formula; symmetry; theory; result
Rh₆GeB₃; P2₁/m; r²SCAN; "occupation n_4d per Rh atom 8.2; EF-referenced center of mass of the occupied Rh 4d partial DOS -2.94 eV; occupation n_4s per Ge atom 1.4; EF-referenced center of mass of the occupied Ge 4s partial DOS -9.60 eV; occupation n_4p per Ge atom 2.6; EF-referenced center of mass of the occupied Ge 4p partial DOS -4.24 eV"
Li₅Ca₉(BO₃)₇F₂; P1; r²SCAN; "nearest-neighbour B–O distance 1.36 Å; nearest-neighbour Li–F distance 1.84 Å; nearest-neighbour Li–O distance 1.87 Å; nearest-neighbour Ca–O distance 2.29 Å"
SrFe₃(P₂O₇)₂; P2₁/c; r²SCAN+U; "bulk-to-shear modulus ratio 1.97; P-wave velocity VP 6.48 km s⁻¹; vt 3.56 km s⁻¹; average elastic wave velocity vm 3.97 km s⁻¹; Debye temperature TD 519 K; minimum lattice thermal conductivity 1.5 W m-1 K-1"
Rb₂Ca₂Si₃O₉; Pc; r²SCAN; valence-band hole effective mass at an angle of 4° to a 15 m0
Nb₃Mn₂Ru; P4/mmm; r²SCAN; average volume per atom 14.7 Å^3/atom
Cu4Ti7S16; R3m; r²SCAN; E_f -1.25 eV atom⁻¹
FrBiPo₂; R3̄m; HSE; computed Eg 0.82 eV
Na₈Cu₅O₁₀; Cm; r²SCAN; hole eff. mass (b direction) 6.5 m0
Ca₂NpO₄; Pbam; r²SCAN; size of the spin moment per neptunium atom with spin-orbit interaction included 2.41 μ_B
Na₄CaU₃N₈; R3̄m; r²SCAN; average volume per atom 14.6 Å^3/atom
CsSr₂Cr₂F₁₁; I4/mmm; r²SCAN+U; E_f -3.53 eV atom⁻¹
haydeeite (Cu₃Mg(OH)₆Cl₂); -; r²SCAN+rVV10; "bulk-to-shear modulus ratio 1.78; P-wave velocity VP 5.16 km s⁻¹; vt 2.92 km s⁻¹; average elastic wave velocity vm 3.25 km s⁻¹; Debye temperature TD 441 K; minimum lattice thermal conductivity 1.3 W m-1 K-1"
Ca₂UPuP₄; P2/m; r²SCAN; N(EF) including spin-orbit coupling 0.52 per eV per atom
AgAl; Pmmn; r²SCAN; "occupation n_4d per Ag atom 9.7; EF-referenced center of mass of the occupied Ag 4d partial DOS -5.98 eV; occupation n_3p per Al atom 2.4; EF-referenced center of mass of the occupied Al 3p partial DOS -4.21 eV"
CoNiZnAl; P4mm; r²SCAN; bulk resistivity times mean free path along the axis where the product is largest 24.7 ×10⁻¹⁶ Ω m²
SrPd₂InGe; P4/nmm; r²SCAN; "free-carrier plasma energy without interband screening 5.00 eV; lowest unscreened intraband plasma energy over electric-field directions 4.09 eV; first (lowest) plasmon energy 12.03 eV; LSPR quality factor −ε′/ε″ (λ = 633 nm) 1.2; solar-weighted absorptance of an optically thick sample 31 %; visible light transmittance of a 10 nm film 47 %"